First-principles data

Compound; Symmetry; System; Method; Remark; Result
SrMg2O3; Immm, no. 71; hole-type charge carriers; r2SCAN+SOC; -; "maximum PF/τ at 300 K 5.3 ×10¹⁰ W/(m K² s); maximum PF/τ at 600 K 24 ×10¹⁰ W/(m K² s); maximum PF/τ at 900 K 43 ×10¹⁰ W/(m K² s)"
AgZn2F5; Cmcm, no. 63; conduction-band electrons; HSE06+SOC; -; "maximum PF/τ at 300 K 2.9 ×10¹⁰ W/(m K² s); maximum PF/τ at 600 K 8.1 ×10¹⁰ W/(m K² s); maximum PF/τ at 900 K 15 ×10¹⁰ W/(m K² s)"
Cd4TeSe2S; I-42m, no. 121; hole-type charge carriers; HSE06+SOC; -; "maximum PF/τ at 300 K 6.5 ×10¹⁰ W/(m K² s); maximum PF/τ at 600 K 20 ×10¹⁰ W/(m K² s); maximum PF/τ at 900 K 36 ×10¹⁰ W/(m K² s)"
Cd4TeSeS2; I-42m; electrons; HSE06+SOC; -; "maximum PF/τ at 300 K 1.5 ×10¹⁰ W/(m K² s); maximum PF/τ at 600 K 4.0 ×10¹⁰ W/(m K² s); maximum PF/τ at 900 K 7.2 ×10¹⁰ W/(m K² s)"
BaSrAg2As2; P-3m1; holes; r2SCAN+SOC; The undoped crystal's own electrons and holes change the coefficient by 10 μV/K or more up to 10¹⁸ per cm³ at 600 K and up to 10¹⁹ at 900 K, and the second set's often at heavier doping and lower temperature too. Those values hang on the gap, and on giving electrons and holes the same relaxation time. r2SCAN usually makes a gap too narrow. HSE06 gives these bands a gap of 0.52 eV; peak τ-scaled power factor σS²/τ at 300 K under the constraint abs(S) ≥ 100 μV K⁻¹ 4.2 ×10¹⁰ W/(m K² s)
black ZnP2; -; hole-type charge carriers; HSE06+SOC; -; "maximum PF/τ at 300 K 9.6 ×10¹⁰ W/(m K² s); maximum PF/τ at 600 K 23 ×10¹⁰ W/(m K² s); maximum PF/τ at 900 K 38 ×10¹⁰ W/(m K² s)"
BiSb3Te6; Cm, no. 8; conduction-band electrons; r2SCAN+SOC; The undoped crystal's own electrons and holes change the coefficient by 10 μV/K or more up to 10¹⁸ per cm³ at 300 K, up to 10¹⁹ at 600 K and up to 10²⁰ at 900 K, and the second set's often at heavier doping and lower temperature too. Those values, of which some even have their sign reversed, hang on the gap, and on giving electrons and holes the same relaxation time. r2SCAN usually makes a gap too narrow. HSE06 gives these bands a gap of 0.12 eV; "peak τ-scaled power factor σS²/τ at 600 K under the constraint abs(S) ≥ 100 μV K⁻¹ 11 ×10¹⁰ W/(m K² s); peak τ-scaled power factor σS²/τ at 900 K under the constraint abs(S) ≥ 100 μV K⁻¹ 22 ×10¹⁰ W/(m K² s)"
Ca5P3F; P63/mcm; holes; r2SCAN+SOC; -; "maximum PF/τ at 300 K 2.1 ×10¹⁰ W/(m K² s); maximum PF/τ at 600 K 5.7 ×10¹⁰ W/(m K² s); maximum PF/τ at 900 K 10 ×10¹⁰ W/(m K² s)"